Calculated properties

| Formula | Symmetry | Functional | Unscreened intraband plasma energy [eV] | Unscreened plasma energy (minimum over polarisation directions) [eV] | Lowest plasmon energy ħω_pl [eV] | Opaque-surface solar absorptance α$_{sol}$ [%] | Visible light transmittance of a 10 nm film [%] | Spectral width of the hyperbolic regime [eV] |
|---|---|---|---|---|---|---|---|---|
| CoSmSi$_2$ | Cmcm | DFT-r2SCAN | 4.52 | 2.71 | 16.71 | 47 | 36 | 0.00 |